Simulation summary

HSE06 on r2SCAN geometries gives an O atom (bonded to 2 In and 1 Zn; to 1 In, 1 Ga and 1 Zn without the defect; 2.19 Å from the defect) at an O vacancy (charge +2; the missing O was bonded to 2 In and 1 Zn; nearest metals Zn at 2.0 Å, In at 2.0 Å, In at 2.6 Å, Ga at 3.1 Å and Ga at 3.2 Å) in a-InGaZnO4 (cooling rate 270 K/ps) (remark: such values missed their lab check; a learned potential made the glass) a ¹⁷O quadrupolar coupling constant C_Q of 5.97 MHz.